spinel CdY₂Se₄ by r²SCAN+rVV10 -> magnetic moment per atom 0.00 μ_B/atom